DFT results

Compound	System	Functional	Remark	Isotropic C-13 hyperfine coupling of the atom with the most spin (charge state +1) [MHz]
C dangling bond (backed by three Si, a C adatom over a second-layer C) with added SH near the interface of SiO2 on the polar faces of 4H-SiC	0.4 Å into the amorphous SiO2 from interface 1, the Si face, (0001), of 4H-SiC against SiO2	DFT-HSE06	one site in one model; the passivant also bonds to other atoms; the defect moves or rebonds away from this site; this method missed its lab check	218.4